Simulation summary

RbSbAsF₇ (space group P2₁, monoclinic) by r2SCAN+D3 → computed electronic band gap 5.0 eV
Cu₄NbS₄Cl (space group I-4, tetragonal) by DD-r2SCANH with spin-orbit coupling → computed electronic band gap 2.2 eV
Fe6GeAs2 (space group P-62m) by PBE → computed electronic band gap 0.0 eV
Mn₅Si₃ (space group P6₃/mcm, hexagonal) by PBEsol → computed electronic band gap 0.0 eV; vs experimental value: band gap 0 eV (metallic, no gap)
Sr₂CoRuO₆ (space group C2/m, monoclinic) by r2SCAN+U → computed electronic band gap 1.0 eV
InOI (space group Pmmn, orthorhombic) by HSE06 → computed electronic band gap 2.0 eV
Cs2NiMnCl6 (space group P4/mmm) by r2SCAN+U+rVV10 → computed electronic band gap 2.6 eV
CsClO3 (space group R3m) by HSE06 → computed electronic band gap 7.2 eV
Ta₂Ni₂Ga (space group P4/mbm, tetragonal) by r2SCAN → computed electronic band gap 0.0 eV
1T-SnSe₂ by r2SCAN+rVV10 → computed electronic band gap 0.9 eV; vs experimental value: band gap 1.02 eV
MnCrIr₂O₅F₃ (space group Pmn2₁, orthorhombic) by r2SCAN+U → computed electronic band gap 0.0 eV
Cs₂CoSiO₅ (space group R3m, rhombohedral) by r2SCAN+U → computed electronic band gap 1.2 eV
Na₃LuSb₂ (space group I-42d, tetragonal), start: r²SCAN by GW (G0W0 from r2SCAN) → computed electronic band gap 2.4 eV
K₃WOHS₄ (space group Pmn2₁, orthorhombic) by HSE06 → computed electronic band gap 3.3 eV
Sr₃GaN₃ (space group P6₃/m, hexagonal) by HSE06 → computed electronic band gap 1.4 eV
LiSrCl₃ (space group P6₃/m, hexagonal) by GW (G0W0 from r2SCAN) → computed electronic band gap 8.4 eV
TaRu₃ (space group Pm-3m, cubic) by r2SCAN → computed electronic band gap 0.0 eV
Li₅PO (space group Cmc2₁, orthorhombic) by HSE06 → computed electronic band gap 2.4 eV
CdPoO3 (space group R-3) by r2SCAN+rVV10 → computed electronic band gap 1.9 eV
CsAgCl₂ (space group I4/mcm, tetragonal) by HSE06 → computed electronic band gap 3.6 eV; vs experimental value: CsAgCl2 (Cmcm): optical gap 4.38 eV (powder, indirect, microcrystals grown with NaCl additive (Na/Ag = 0.5), Tauc plot)
RbPaSe3 (space group I4/mcm) by HSE06 → computed electronic band gap 1.7 eV
LiV2O5 (space group P21/m) by r2SCAN+U → computed electronic band gap 1.1 eV
CsInSe₂ (space group C2/c, monoclinic) by r2SCANh → computed electronic band gap 3.1 eV; vs experimental value: CsInSe2 (phase not stated): band gap 2.81 eV
Na3UN3 (space group Pm-3m) by PBE → computed electronic band gap 0.6 eV